According to r2SCAN meta-GGA, N trapped at a vacancy in Nb [Im-3m] (N next to 6 Nb) has a shortest N-Nb distance of 2.08 Å, a distance of N from the nearest ideal Nb site (an occupied one) of 1.57 Å and a distance of N from the nearest vacated Nb site of 4.0 Å.
At the r²SCAN+rVV10 level, a gain peak (mostly the Sb-H stretch of SbH2 bonded to Si; the lower in wavenumber of 2 such) in the infrared difference spectrum (after less before, reacting groups only, field normal to the surface, 20 cm-1 line width) of the step SbH3(g) → SbH2* + H* (at the two atoms of one dimer (bare Si and bare Si)) on clean Si(001)-2×1 (2.4 nm² cell) (remark: the product may have lower forms) shows a harmonic wavenumber of 1863 cm-1.
According to RPBE//rev-vdW-DF2, the reaction CH2OH* → HCHO* + H* on Al/Rh-terminated RhAl(110) has an activation barrier from the adsorbed reactant of 0.55 eV.
According to r²SCAN+rVV10, a (001) slab in vacuum with 6 cation layers cleaved from bulk θ-Al2O3 (space group C2/m) (planes indexed in a 11.8 Å × 2.9 Å × 5.6 Å cell, no surface passivation, after in-plane cell relaxation, using pre-relaxation areas) (remark: not checked against measurements; the film left that phase as it relaxed, and what it became depends on the search) has a spacing between cation layers 1 and 2 (counted from the surface, mean of both faces) of 2.850 Å, a spacing between cation layers 2 and 3 (counted from the surface, mean of both faces) of 2.963 Å and a spacing between cation layers 3 and 4 (counted from the surface, mean of both faces) of 2.845 Å.